Fe1 La1 Ni4 (#187) | r2SCAN meta-GGA | stiffness coefficient c$_{11}$: 202 GPa | stiffness coefficient c$_{12}$: 92.4 GPa | stiffness coefficient c$_{13}$: 97.8 GPa | stiffness coefficient c$_{33}$: 280 GPa | stiffness coefficient c$_{44}$: 62.2 GPa